Simulation summary

Pd$_3$SiSr in Imma was studied in r2SCAN, where its ρλ along the worst axis equals 24.8 ×10⁻¹⁶ Ω m². Mg$_{12}$Sc$_3$Zr in P4/mmm was studied in r2SCAN, where its ρλ along the worst axis equals 19.3 ×10⁻¹⁶ Ω m².